Calculated properties

Hf2Cu2SnSiAsP (#24) | DFT-r2SCAN | avg. distance from P to its 8 NNs 2.608 Å
ordered Sr3As0.5P1.5 (#8) | DFT-PBEsol | avg. distance from P to its 8 NNs 3.189 Å | avg. distance from As to its 8 NNs 3.214 Å